Simulation summary

| Compound | Symmetry | System | Method | Remark | Surface energy [J/m2] | lab value |
|---|---|---|---|---|---|---|
| calcium tin telluride Ca3SnTe4 | Pm-3m, #221 | (110) surface plane | r2SCAN+rVV10 | - | 0.58 | - |
| Ca2La3GeAs2N(100) surface | Cmcm, #63 | - | r²SCAN | - | 0.87 | - |
| palladium sulfide PdS2 | Pnnm, #58 | (010) surface plane | r²SCAN | - | 0.08 | - |
| PbGe2O6(20-21) surface | P321, #150 | - | r²SCAN | may be polar | 1.31 | - |
| Si6O9N2(10-11) surface | R-3c, #167 | - | r2SCAN+rVV10 | - | 1.85 | - |
| Pt-Ga-Al compound Pt2Ga2Al | P-3m1, #164 | (11-20) surface plane | r²SCAN | - | 1.25 | - |
| Ba-Ag compound BaAg9 | C2/m, #12 | (40-1) surface plane | GGA-PBEsol | perhaps lowered by a distortion | 0.66 | - |
| CaCO3 | Cc | (100) surface | r²SCAN | - | 0.79 | CaCO3 (R-3c): surface energy 0.23 J/m² (single crystal, 298 K) |
| Ge5P12S5(001) surface | Pm, #6 | - | r2SCAN+rVV10 | - | 0.19 | - |
| Al2GeTe(211) surface | I-42d, #122 | - | r²SCAN | - | 0.74 | - |
| GeTe4(103) surface | I-42d, #122 | - | r2SCAN+rVV10 | perhaps lowered by a distortion | 0.34 | - |
| magnesium tantalum nitride MgTa2N3 | P63/mcm, #193 | (11-20) surface plane | r²SCAN | - | 2.38 | - |
| GeSiB5 | C2/m | (20-3) surface | r2SCAN+rVV10 | - | 2.61 | - |
| ramsdellite-type TiO2(110) surface | - | - | r²SCAN | - | 0.66 | TiO2 (rutile, P42/mnm): mean surface energy 2.2 J/m² (anhydrous surface) |
| Na4Ba3Ge2N6(10-1) surface | C2/m, #12 | - | r²SCAN | - | 0.64 | - |
| Nb9Ge2Sb(10-10) surface | P-3c1, #165 | - | r²SCAN | - | 1.93 | - |